## WSi$_{2}$ (C11b) (211) twin boundary with W on Si sites, substituting on the most open Si site, one antisite atom per 0.85 nm²
DFT (r2SCAN) results
remark: not checked against measurements
segregation energy from a substitutional site in bulk WSi2 (negative if bound): -3.40 eV